reaction intermediate of RhCl(CO)₂ + SiF₄ → RhF(CO)₂ + SiClF₃ (ligand exchange, gas phase), S = 0, new bonds formed and old bonds not yet broken
functional: ωB97X-D3(BJ)
Rh-Cl internuclear distance for the bond broken in going from reactants to products: 2.34 angstrom
Mayer bond order of the Rh–Cl bond broken in the reaction: 0.52
Si-F internuclear distance for the bond broken in going from reactants to products: 1.77 angstrom
Mayer bond order of the Si–F bond broken in the reaction: 0.72
r(Rh–F) for the bond made in the reaction: 2.07 angstrom
Mayer bond index of the Rh-F bond that the reaction creates: 0.24

hydroxylated hexagonal La₂O₃(0001) with 10.0 × 10¹⁴ OH per cm², band of the bend of OH bonded to three La (mixed with the antisymmetric La-O stretch of OH bonded to three La; the 6th highest in wavenumber of 6 such; 6 modes per cell), simulation cell of 1.2 nm²
functional: r2SCAN+rVV10
remark: such values missed their lab check in r2SCAN+rVV10; one of several forms of this termination
intensity-weighted mean harmonic frequency: 405 cm⁻¹
harmonic frequency ω of the deuterated analog (D for H): 319 cm⁻¹